Simulation summary

crystal & symmetry & method & m$_h$* (harmonic average over directions) [m0] \\
\hline
orthorhombic Ga$_5$AlAs$_4$Sb$_2$ & Pmm2 & r²SCAN & 0.232 \\